When VFe6Ge (P4/mmm) is calculated with r2SCAN, the shear modulus of elasticity is 58.8 GPa, the Young's modulus E is 154 GPa, the Poisson's ratio σ is 0.31, the ρ is 7.92 g/cm^3, the inverse volume compressibility is 128 GPa and the universal anisotropy is 4.0.